trigonal Al2Mg2Se5 (P-3m1), carriers: holes
functional: HSE06 with spin-orbit coupling where it matters, averaged at 300 K, over all directions
mean hole mass in HSE06: 0.90 mₑ

monoclinic Mo3Ca2O8 (Cm)
functional: HSE06
computed band gap: 1.57 eV